First-principles data

- SrAl$_{4}$ (I4/mmm), $\mathrm{Zn_{Al}}$ center (4-fold site), 1 in 20: PBE near-Fermi-level density of states (DOS, window half-width ≈ 0.4 eV) 0.275 states/eV per atom
- NiPt$_{3}$Si$_{4}$ (Pm): r2SCAN near-Fermi-level density of states (DOS, window half-width ≈ 0.4 eV) 0.258 states/eV per atom
- CaSb2 (Cmcm), neutral Ca vacancy, 30-atom cell: PBEsol near-Fermi-level density of states (DOS, window half-width ≈ 0.4 eV) 0.370 states/eV per atom
- Pt$_{2}$CuAl$_{2}$ (P3m1): LAK near-Fermi-level density of states (DOS, window half-width ≈ 0.4 eV) 0.405 states/eV per atom
- TaNb$_{4}$CN$_{4}$ (P3m1), $\mathrm{Va_{N}}^{0}$ center (site 2 of 4), 40-atom cell: PBE (remark: doubtful: the average over energy may be far from the value at the Fermi level itself, and can even change the other way) near-Fermi-level density of states (DOS, window half-width ≈ 0.4 eV) 0.325 states/eV per atom
- Ta2WMoP4 (Amm2), neutral Ta vacancy (site 1 of 2), 24-atom cell: PBEsol near-Fermi-level density of states (DOS, window half-width ≈ 0.4 eV) 0.355 states/eV per atom
- bcc tantalum: PBE near-Fermi-level density of states (DOS, window half-width ≈ 0.4 eV) 1.271 states/eV per atom
- Al$_{4}$HfZrC$_{5}$ (R3m): PBEsol near-Fermi-level density of states (DOS, window half-width ≈ 0.4 eV) 0.158 states/eV per atom